First-principles data

1. Na2CdSiS4 [I-42m]: r2SCAN+D3(BJ) (remark: doubtful: it includes the strain energy of another functional's geometry) enthalpy of formation -1.13 eV per atom
2. InGa5BAs7 [#160], substitutional Be on the Ga site (Be_{Ga}) (site 3 of 5), 5% Be-doped: r2SCAN meta-GGA cell parameter a 3.947 angstrom, unit cell dimension c 68.51 angstrom, average bond length at the dopant site (4 nearest neighbors) 2.285 angstrom, ΔV/V (per-atom volumes) -1.171 %
3. CuRu4Ni3 [#10]: HSE12 DOS within ~0.4 eV of E_F 0.704 states/eV per atom
4. HfTiSi2O8 [#6], substitutional N on the O site (N_{O}) (site 8 of 8), substitution level 1/32: r2SCAN meta-GGA substitution energy 4.58 eV